When a neutral Se-on-Co antisite in a sheet of CoPtSe4 (36-atom cell, from the pure elements) is calculated with N12, the defect formation energy is 1.3 eV. We ran LAK on a neutral As-site vacancy in zinc diarsenide (I4$_{1}$22) (supercell of 24 atoms, under arsenic-rich conditions) (remark: doubtful: it includes the strain energy of another functional's geometry) and found that its defect formation energy is 1.6 eV. When a neutral native La interstitial in La$_{5}$Zn$_{2}$Sn (I4/mcm) (32-atom supercell, elemental reference states) is calculated with PET-OMat-S (machine-learned potential), the defect formation energy is 1.3 eV. We ran vdW-DF2 on a neutral Ge-site vacancy (4-fold site) in TiCoGe$_{2}$ (P4/nmm) (32-atom supercell, elemental reference states) (remark: doubtful: it includes the strain energy of another functional's geometry) and found that its defect formation energy is 0.8 eV. We ran r2SCAN+SOC on a neutral Se vacancy (site 2 of 2) in Bi3AsSe2 (C2/c) (36-atom cell, from the pure elements) (remark: doubtful: it includes the strain energy of another functional's geometry) and found that its defect formation energy is 0.9 eV. When a neutral O-site vacancy in Ca$_{3}$InO (Pm$\bar{3}$m) (35-atom supercell, elemental reference states) is calculated with MACE-MPA-0 (machine-learned potential), the defect formation energy is 6.3 eV. When a neutral Si vacancy (next to 1 Nb, 4 Si and 3 Ti) in TiNbSi4 (C2/m) (36-atom cell, from the pure elements) is calculated with r2SCAN meta-GGA, the defect formation energy is 0.4 eV. We ran HSE06 hybrid DFT on a neutral Cu-on-Rh antisite defect in Rh$_{2}$CuAl (P4/mmm) (32-atom supercell, elemental reference states) (remark: doubtful: it includes the strain energy of another functional's geometry) and found that its defect formation energy is 0.5 eV. We ran AM05 on a neutral Ba-site vacancy in Ba$_{2}$Pd$_{3}$AgIn$_{4}$ (C222) (30-atom supercell, elemental reference states) (remark: doubtful: it includes the strain energy of another functional's geometry) and found that its defect formation energy is 3.0 eV. We ran PET-MAD-S 1.6 (machine-learned potential) on a neutral Se vacancy (site 4 of 4) in a sheet of Hf3TaSe8 (36-atom cell, from the pure elements) and found that its defect formation energy is 3.1 eV. We ran r2SCAN meta-GGA on a neutral P-on-Ga antisite defect in NaCl-type gallium(III) phosphide (supercell of 32 atoms, under gallium-rich conditions) and found that its defect formation energy is 0.5 eV. When a neutral Se vacancy (site 1 of 2) in Cu2ZnSiSe3Te (Cm) (32-atom cell, from the pure elements) is calculated with HSE06 hybrid DFT (remark: doubtful: it includes the strain energy of another functional's geometry), the defect formation energy is 2.7 eV.